formula  case  method  remark  harmonic frequency [1/cm]
α-cristobalite SiO2(101) with 4.9 single silanols per nm²  band of the Si-O stretch of OH bonded to Si (mixed with the symmetric N-C stretch of CH3 bonded to N; the higher in wavenumber of 2 such; one mode per cell) at the reacting site before the step O-Mo(NMe2)3* → O-MoH(NMe2)2* + MeN=CH2 (earlier: Mo(NMe2)4 binds at O-H and loses NMe2 as HNMe2), 1.6 nm² cell  PBEsol  such values missed their lab check in r2SCAN+rVV10  949